First-principles data

hafnium on the indium site with added hydrogen near the interface of a-HfO₂ on a-In₂O₃, distance from interface 1 into the amorphous In₂O₃: 3.0 Å
functional: HISS
remark: one site in one model; shallow levels aren't counted; includes a wider rearrangement of the stack
stable charge with the Fermi level at the VBM of amorphous In2O3: 4 e
stable charge with the Fermi level at the CBM of amorphous In2O3: 2 e